Fe3CoNi8 (space group P2/m), -1.5% biaxial strain in the (010) plane | DFT (LDA) | N(E) within ~0.4 eV of EF: 0.896 states/eV per atom | electron spin polarization in an energy window around EF: -46.08 % | largest local spin magnetic moment μ_spin: 2.672 Bohr magnetons | strain energy per atom: 4.765 meV atom⁻¹ | avg. in-plane stress (+ = tension): -5.206 GPa
AlB₅P₆ (space group Amm2, no. 38), under 3 GPa pressure | DFT (LDA) | volume: 15.1 Å³/atom
CuPt-ordered InP₀.₅As₀.₅, under uniaxial strain of +0.5% in the [0001] direction | DFT (r2SCAN) | volume: 27.2 Å³/atom
TiW (space group Cmmm), +3.6% uniaxial strain along [001] | EAM (force field) | minimum optical phonon frequency ω_min at the Γ point (imaginary modes negative): 77.11 cm-1
ordered Ge₀.₅Sn₀.₂₅Si₀.₂₅O₂ (space group Pm, no. 6), +0.5% (001) biaxial strain | DFT (PBEsol) | volume: 9.8 Å³/atom
CsNbO₃ (space group Amm2, no. 38) | HSE06@PBE | computed band gap Eg: 5.58 eV
cubic Br₆K₂Sn (space group Fm3̄m, no. 225), constrained to the K₂SeBr₆ lattice | GLLB-SC (remark: doubtful) | harmonic average of the effective mass of holes over crystal directions: 1.159 mₑ
wurtzite AlN (space group P63mc), +2% uniaxial strain along [0001] | HSE03 | computed band gap Eg: 5.28 eV; vs experiment: unstrained AlN (wurtzite, P63mc): band gap = 6.2 eV (300 K, direct)
TiMoS3 (space group P21/m), -1.5% biaxial strain in the (001) plane | GFN1-xTB (tight binding) (remark: doubtful: it relaxed to a cell whose proportions differ from the given one's by over 8%) | computed band gap Eg: 0.00 eV
Cu3Au-type InPt₃ | DFT (PBEsol) | N(E) within ~0.2 eV of EF: 0.734 states/eV per atom | mean Fermi velocity ⟨vF⟩: 3.996 10⁵ m/s
CrPtSi (space group Pnma, no. 62) | DFT (PBE) | largest local spin magnetic moment μ_spin: 2.960 Bohr magnetons
Sn4S2SeTe (space group C2/m) | DFT (r2SCAN) | volume: 27.0 Å³/atom
C₂N₃Nb₅ (space group R3̄m, no. 166), +2.4% (0001) biaxial strain | DFT (PBEsol) | N(E) within ~0.2 eV of EF: 0.443 states/eV per atom | strain energy per atom: 18.15 meV atom⁻¹ | avg. in-plane stress (+ = tension): 11.45 GPa
C₂N₃Ta₃Zr₂ (space group I4mm, no. 107) | DFT (PBE) | computed band gap Eg: 0.00 eV
FePt (space group Pm3̄m, no. 221), constrained to the MnFe lattice | WC | magnetization M: 1.10 μB/atom; vs experiment: unstrained FePt (L1_0, P4/mmm): saturation moment per atom = 1.7 μB (approximate value, magnetometry)
ordered Cd₀.₇₅Hg₀.₂₅Te (space group P4̄3m, no. 215), +1% (001) biaxial strain | BLYP | strain energy per atom: 0.679 meV atom⁻¹ | avg. in-plane stress (+ = tension): 0.300 GPa